Simulation summary

## YPd (Cmcm)
PET-MAD-S 1.6 (machine-learned potential) results
shear modulus (VRH average): 25.59 GPa
VRH Young's modulus: 69.01 GPa
νH: 0.348
longitudinal sound velocity vl (polycrystalline): 3.900 km s⁻¹
aggregate shear-wave velocity VS: 1.882 km s⁻¹
Debye temperature from elastic constants: 223.3 K